Calculated properties

According to HSE, an Al–vacancy defect pair (Al_Ga–Va_Ga) in wurtzite GaN [P6₃mc, hexagonal] (charge 0, spin 3/2, about Cs symmetry, nucleus: Ga with 4 N at 1.92 to 1.96 Å, 1.92 Å from the atom with the most spin, mean of 2 alike, the lower in isotropic coupling's size of 2 such) (remark: the isotropic part lacks core polarization) has a gallium-69 hyperfine parameter along the principal axis of weakest coupling of -30.1 MHz, an intermediate-magnitude principal value of the ⁶⁹Ga hyperfine tensor of -30.6 MHz and a largest-magnitude principal value of the ⁶⁹Ga hyperfine tensor of -31.4 MHz.
At the HSE level, an Al–vacancy defect pair (Al_Zn–Va_Zn) in InGaZnO₄ [P2/m, monoclinic] (Ga and Zn ordered in rows, charge 0, spin 1/2, about C1 symmetry, nucleus: Ga with 4 O at 1.87 to 1.88 Å, 2.36 Å from the atom with the most spin) (remark: this charge is never the stable one; the isotropic part lacks core polarization) shows a gallium-69 hyperfine parameter along the principal axis of weakest coupling of -66.8 MHz, an intermediate-magnitude principal value of the ⁶⁹Ga hyperfine tensor of -69.6 MHz and a largest-magnitude principal value of the ⁶⁹Ga hyperfine tensor of -71.4 MHz.
At the HSE level, an O–O defect pair (Oᵢ–Oᵢ) in beta-Ga₂O₃ [C2/m, monoclinic] (charge -1, spin 1/2, about Ci symmetry, nucleus: Ga with 6 O at 1.92 to 2.08 Å, 4.4 Å from the atom with the most spin, mean of 2 alike) (remark: this charge is never the stable one; the isotropic part lacks core polarization) shows a gallium-69 hyperfine parameter along the principal axis of weakest coupling of 4.67 MHz, an intermediate-magnitude principal value of the ⁶⁹Ga hyperfine tensor of 4.74 MHz and a largest-magnitude principal value of the ⁶⁹Ga hyperfine tensor of 7.64 MHz.
At the HSE level, a vacant Ga site (Va_Ga) in zinc-blende GaP [F4̄3m, cubic] (charge -1, spin 1, about C3v symmetry, nucleus: Ga with 4 P at 2.36 to 2.39 Å, 2.36 Å from the atom with the most spin, mean of 6 alike) (remark: the isotropic part lacks core polarization) shows a gallium-69 hyperfine parameter along the principal axis of weakest coupling of -4.98 MHz, an intermediate-magnitude principal value of the ⁶⁹Ga hyperfine tensor of -13.0 MHz and a largest-magnitude principal value of the ⁶⁹Ga hyperfine tensor of -14.5 MHz.